{"compound": "Σ9 (114)[1-10] symmetric tilt grain boundary in bcc Mo", "system": "pulled along its normal at 0 K with the lateral lattice held, 36-site bicrystal 4.5 Å across at its narrowest with boundaries 14 Å apart", "method": "r²SCAN", "remark": "not checked against measurements", "change in the ideal tensile strength from the perfect crystal's (that being pulled the same way in its smallest cell) [%]": -34.8}
{"compound": "low-density non-crystalline InGaZnO₄ (mass density 5.24 g/cm³)", "system": "O atom (bonded to 2 In and 1 Ga; 2.80 Å from the defect) at an O vacancy holding two H (charge 0; as two H on metals; the missing O was bonded to 1 In, 1 Ga and 1 Zn; nearest metals Ga at 1.7 Å, Zn at 1.8 Å, In at 2.7 Å, Zn at 2.8 Å and In at 3.5 Å)", "method": "HSE06 on r²SCAN geometries", "remark": "such values missed their lab check; a learned potential made the glass", "quadrupole coupling C_Q of ¹⁷O [MHz]": 5.34}
{"compound": "low quartz (SiO₂)", "system": "C atom occupying an O lattice site next to a N atom occupying an O lattice site, charge state 0, C1 symmetry", "method": "r²SCAN", "bond length C-N (at the defect) [Å]": 1.472, "net spin moment [μB]": 1}
{"compound": "amorphous Ga-Zn oxide (Ga:Zn = 1:1)", "system": "O atom (neighbours Ga at 1.80 Å (which has 4 O), Zn at 1.88 Å (4 O), Zn at 2.03 Å (4 O)), defect-free, quenched sample 2", "method": "LAK ΔSCF on r²SCAN geometries", "remark": "not checked against measurements; a learned potential made the glass", "core-level O 1s binding-energy shift (relative to its element's mean in the defect-free film) [eV]": -0.21}
{"compound": "YPtIn", "space_group": "P6̄2m, #189", "system": "r2SCAN-optimized geometry", "method": "GGA-PBEsol", "ballistic conductance per area (across the (0001) plane) [×10¹⁵ S/m²]": 0.615, "ballistic conductance per area (across the (10-10) plane) [×10¹⁵ S/m²]": 0.365, "ballistic conductance per area (across the (11-20) plane) [×10¹⁵ S/m²]": 0.369, "ballistic conductance per area (across the (10-11) plane) [×10¹⁵ S/m²]": 0.603}
{"compound": "the reaction IrCl(CO)3(g) → Ir(s) + 1/2 Cl2(g) + 3 CO(g)", "method": "rev-vdW-DF2", "remark": "this method missed its lab check, putting depositions too far uphill", "electronic reaction energy [eV]": 2.79, "reaction free energy with each gas at 1 bar (200 °C) [eV]": 1.04, "reaction free energy with each gas at 1 bar (300 °C) [eV]": 0.71, "reaction free energy with each gas at 1 bar (400 °C) [eV]": 0.38}
{"compound": "Rh", "space_group": "Fm3̄m, #225", "system": "unsupported (110) film with a thickness of 0.94 nm, made, 7 monolayers", "method": "PBEsol + non-self-consistent spin-orbit coupling on rescaled r²SCAN geometries", "remark": "functionals differ widely on its moments", "density of states at the Fermi level [states/(eV atom)]": 1.65}
{"compound": "free pair of neutral chromium and iodine atoms", "system": "pair energy minus the sum of the isolated-atom energies, lowest state found", "method": "scalar-relativistic PBE0", "remark": "not checked against measurements", "interaction energy (2.2 Å apart) [eV]": -2.047}
{"compound": "amorphous 3:1:1 indium-gallium-zinc oxide", "system": "Ga atom (bonded to 4 O at 1.84 to 1.88 Å), quenched, defect-free, sample ID 3", "method": "r²SCAN", "remark": "such values missed their lab check; a learned potential made the glass", "quadrupole coupling C_Q of ⁷¹Ga [MHz]": -17.5, "field-gradient asymmetry η": 0.65}
{"compound": "non-crystalline Si₃N₄ with 4.3 surface NH₂ and 4.3 surface NH per square nanometer", "system": "reaction [C2H3O2]* + Mo(CO)6 → [C2H3O2]Mo(CO)5* + CO at a full inhibitor layer of acetic acid (bound by AcOH + NH2* → C2H3O2* + NH3; 4.3 per nm²), 1.16 nm² of surface per supercell", "method": "ωB97M-V//r²SCAN+rVV10", "remark": "not checked against measurements; its edge-sharing tetrahedra may be unusually reactive; one patch of a glass that a learned potential made; the slab has a lower form", "transition-state energy (relative to the separated reactants) [eV]": 0.66, "activation barrier (from the adsorbed state) [eV]": 1.34, "reaction energy (from the separated reactants to the adsorbed products) [eV]": 0.30, "reaction energy (from the separated reactants to the separated products) [eV]": 0.01}
{"compound": "gas-phase silyl-transfer TS leading from the reactants TaF₅ and SiH₄ to the products Ta(SiH₃)F₄ and HF", "system": "on the singlet surface", "method": "ωB97X-D3(BJ)", "magnitude of the imaginary frequency [cm-1]": 200, "total Hirshfeld charge on the first reactant's atoms [e]": -0.12}
{"compound": "CuAl₂", "space_group": "I4/mcm, #140", "system": "randomly distributed N interstitials, concentration of 2.9 per 100 host sites", "method": "GGA-PBEsol", "typical distance from N to the nearest N [Å]": 5.13, "typical distance from N to the nearest Cu [Å]": 3.09, "typical distance from N to the nearest Al [Å]": 1.89, "typical distance from Cu to the nearest Cu [Å]": 2.39, "typical distance from Cu to the nearest Al [Å]": 2.53, "typical distance from Al to the nearest Al [Å]": 2.71}
{"compound": "monoclinic HfO₂", "system": "C at an interstitial site, net spin moment: 1 μB for charge -3, 0 μB for charge -4, metastable defect configuration for charge -4", "method": "HISS", "remark": "one charge is never the lowest (negative U); the same atoms are lower as another defect; the host also self-traps holes; such values missed their lab check", "vertical emission energy if radiative (hole capture at charge -4) [eV]": 3.51, "vertical photoionization energy (hole release from charge -3) [eV]": 6.57}
{"compound": "gas-phase reaction SiH3(NHtBu) → SiH2 + tBuNH2", "method": "transition-state theory on CCSD(T)//PBE0-D3(BJ)", "remark": "not checked against measurements", "log10 of the high-pressure rate constant in s⁻¹ (200 °C)": -18.7, "log10 of the high-pressure rate constant in s⁻¹ (300 °C)": -13.1, "log10 of the high-pressure rate constant in s⁻¹ (400 °C)": -9.2}
{"compound": "free pair of neutral helium and silicon atoms", "system": "pair energy minus the sum of the isolated-atom energies, lowest state found", "method": "scalar-relativistic r²SCAN", "remark": "not checked against measurements", "interaction energy (0.05 Å apart) [eV]": 5835.7, "interaction energy (0.07 Å apart) [eV]": 3751.7, "interaction energy (0.1 Å apart) [eV]": 2257.7, "interaction energy (0.125 Å apart) [eV]": 1595.6, "interaction energy (0.15 Å apart) [eV]": 1178.0, "interaction energy (0.2 Å apart) [eV]": 705.9}
{"compound": "first transition state in the aqueous oxidation of the Ge-Si bond of Ge(SiH3)(OH)2-SiH3 (a cluster model of SiGe) by peracetic acid", "system": "3 further explicit waters, etchant at 1 mol/L, multistep oxidation; at this point: Ge-O forms and 3 H transfers", "method": "B3LYP-D4/C-PCM", "Ge-Si distance (bond to the leaving group) [Å]": 2.398, "magnitude of the imaginary frequency [cm-1]": 193, "Ge-O distance (forming bond) [Å]": 2.669, "angle between the forming bond and the bond to the leaving group [degrees]": 83}
{"compound": "dissociation of adsorbed SiHCl₃ into adsorbed SiHCl₂ and Cl on Ni/Si-terminated NiSi(111) at a preadsorbed Si coverage of 2.6 nm⁻²", "system": "slab area 1.16 × 10⁻¹⁴ cm² per cell", "method": "optB88-vdW//rev-vdW-DF2", "remark": "not checked against measurements", "reaction energy (each species adsorbed separately) [eV]": -0.71}
{"compound": "gas-phase dissociation SnF4(NMe3)⁺ (in loosely held pieces) → SnF4 + NMe3⁺", "method": "ωB97M-V//ωB97X-D3(BJ)", "remark": "not checked against measurements", "dissociation energy at 0 K [eV]": 0.23}
{"compound": "bare (1̄11) surface of the monoclinic polymorph of ZrO₂", "system": "ordered monolayer of the carboxylic acid C11H5F17O2 (R-COOH → RCOO* + H*, R = 1H,1H,2H,2H-perfluorodecyl, H* on a surface anion), 2.25 × 10¹⁴ molecules/cm², 1 per cell", "method": "rev-vdW-DF2", "number of gauche bonds in the tails [per cell]": 0, "mean number of bonds to the surface [per molecule]": 2, "mean bond length from the molecule's O to the surface's Zr [Å]": 2.22}
{"compound": "bare Al(111)", "system": "F atom (bonded to Al of the surface) of reacted CF2 (split into CF (on Al) and F (on Al)), coverage 0.91 per nm²", "method": "r²SCAN ΔSCF on r²SCAN+rVV10 geometries", "remark": "not checked against measurements; other products may be lower", "core-level F 1s binding-energy shift (relative to F bonded to C in gaseous CF2, after adding the adsorbate-free surface's work function) [eV]": -7.63, "initial-state part of the F 1s shift (relative to F bonded to C in gaseous CF2, after adding the adsorbate-free surface's work function) [eV]": -4.32, "final-state (screening) part of the F 1s shift (relative to F bonded to C in gaseous CF2, after adding the adsorbate-free surface's work function) [eV]": -3.31}
{"compound": "step in which adsorbed NH₂ and adsorbed O react to give adsorbed NH and adsorbed OH on Al/Rh-terminated RhAl(110)", "method": "r²SCAN+rVV10//rev-vdW-DF2", "remark": "not checked against measurements", "reaction energy (each species adsorbed separately) [eV]": 0.12}
{"compound": "an isolated pair of neutral Sr and Ru atoms", "system": "lowest electronic state found, spin-unrestricted", "method": "scalar-relativistic r²SCAN", "net number of unpaired spins (1.1 Å apart)": 0.00, "net number of unpaired spins (1.2 Å apart)": 0.00, "net number of unpaired spins (1.3 Å apart)": 0.00, "net number of unpaired spins (1.4 Å apart)": 0.00, "net number of unpaired spins (1.5 Å apart)": 0.00, "net number of unpaired spins (1.6 Å apart)": 0.00}
{"compound": "gas-phase reaction Rh(MeCp)(CO)2 → Rh(MeCp)(CO) + CO", "method": "CCSD(T)//PBE0-D3(BJ)", "remark": "not checked against measurements; a ground state's spin is unsure", "bond dissociation enthalpy at 298 K [kJ/mol]": 222.3}
{"compound": "amorphous In-Ga-Zn oxide (In:Ga:Zn = 2:2:1)", "system": "O atom (bonded to 2 In and 2 Ga; to 1 In and 2 Ga without the defect; 3.65 Å from the defect) at interstitial H (charge -1; as H on metal; nearest metals Zn at 1.7 Å, Ga at 1.7 Å, Ga at 3.1 Å, Ga at 3.4 Å and Zn at 3.5 Å)", "method": "r²SCAN", "remark": "such values missed their lab check; a learned potential made the glass; usually not the lowest form at this charge", "quadrupole coupling C_Q of ¹⁷O [MHz]": -1.72, "field-gradient asymmetry η": 0.69}
{"compound": "polar orthorhombic (Pca21) Hf₀.₅Zr₀.₅O₂ with Al on 3.12% of the cation sites and Ta on 3.12% of the cation sites", "system": "0 GPa, Hf₁₅Zr₁₅AlTaO₆₄ quasirandom supercell, single configuration, single domain, 1-axis on the long axis, 3-axis on the polarization vector as defined from cubic fluorite", "method": "r²SCAN", "remark": "not checked against measurements", "piezoelectric constant e33 [C/m²]": -1.51, "piezoelectric constant e31 [C/m²]": -2.38, "piezoelectric constant e32 [C/m²]": -1.78, "piezoelectric constant e15 [C/m²]": -0.40, "piezoelectric constant e24 [C/m²]": 0.72}
{"compound": "the gas-phase dissociative electron attachment e⁻ + FCO → CO + F⁻", "method": "r²SCAN-D4//ωB97X-D3(BJ)", "remark": "not checked against measurements", "thermochemical threshold energy at 0 K [eV]": -1.35}
{"compound": "TiSi", "space_group": "Pnma, #62", "system": "O at an interstitial site, in equilibrium with O₂ at 1 bar, compound phases excluded", "method": "r²SCAN+rVV10 on rescaled r²SCAN geometries", "remark": "not checked against measurements; beyond the dilute limit, so only a formal value", "log10 of the solubility in O atoms per host atom (100 °C)": 13.8, "log10 of the solubility in O atoms per host atom (400 °C)": 5.6, "log10 of the solubility in O atoms per host atom (800 °C)": 1.8}
{"compound": "Mo(CO)₆ adsorbate on an a-Si₂N₂O slab (areal densities in nm⁻²: NH₂ = 1.7, OH = 3.4, NH = 3.4)", "system": "adsorbed as the whole molecule, 0.85 per square nanometre", "method": "r²SCAN+rVV10", "remark": "one small patch, and a learned potential made the glass; the surface is metastable, as it has a lower form", "deformation energy of the surface [eV]": 0.04, "deformation energy of the adsorbate [eV]": 0.01, "interaction energy of the deformed adsorbate and surface [eV]": -0.67, "nonlocal dispersion term of the adsorption energy [eV]": -0.45}
{"compound": "Ba₄Sn₃O₁₀", "space_group": "I4/mmm, #139", "method": "GGA-PBEsol", "static dielectric constant (at 0 K)": 20.4}
{"compound": "Pca2₁ ZrO₂ with 3.12% Mg on cation sites, compensated by vacancies on 1.56% of O sites", "system": "(001) thin film under +3% biaxial strain, one quasirandom Zr₃₁MgO₆₃ supercell", "method": "GGA-PBEsol", "remark": "not checked against measurements", "lattice constant a [Å]": 5.405, "lattice constant b [Å]": 5.200, "lattice constant c [Å]": 4.998}
{"compound": "neodymium-doped wurtzite AlN (4.17% of cation sites)", "system": "zero external stress, random alloy modelled by one Al₄₆Nd₂N₄₈ SQS", "method": "r²SCAN+rVV10", "effective coordination number of Al": 4.0, "mean bond length of Al [Å]": 1.896, "effective coordination number of Nd": 4.0, "mean bond length of Nd [Å]": 2.257, "effective coordination number of N": 3.9, "mean bond length of N [Å]": 1.898}
{"compound": "monoclinic Ga₂O₃", "system": "C at an interstitial site, charge +4, Cs symmetry, atom: the defect's C, with 3 O as neighbours", "method": "r²SCAN", "remark": "further local modes may be missing", "on-site force constant (stiffest axis, with all other atoms held) [eV/Å²]": 69.0, "on-site force constant (middle axis, with all other atoms held) [eV/Å²]": 61.7, "on-site force constant (softest axis, with all other atoms held) [eV/Å²]": 25.6}